According to r²SCAN, an O vacancy decorated with NH near the interface of amorphous HfO$_{2}$ on amorphous SiO$_{2}$ (1.2 Å into the amorphous HfO2 from interface 1) (remark: one site in one model; shallow levels aren't counted; the passivant doesn't stay bonded at the defect; includes a wider rearrangement of the stack; a more oxidized form may be more stable; its depth differs with its charge) has a stable charge with the Fermi level at the VBM of amorphous HfO2 of 6 e and a stable charge with the Fermi level at the CBM of amorphous HfO2 of 0.00 e.

At the TASK level, interstitial O near the interface of amorphous HfO2 on amorphous Al2O3 (5.8 Å into the amorphous HfO2 from interface 1, bonded to 3 Hf + 1 O at charge +2, bonded to 4 Hf at charge -2) (remark: one site in one model; shallow levels aren't counted; includes a wider rearrangement of the stack; the defect moves or rebonds away from this site; its depth differs with its charge) shows a stable charge with the Fermi level at the VBM of amorphous HfO2 of 2 e and a stable charge with the Fermi level at the CBM of amorphous HfO2 of -2 e.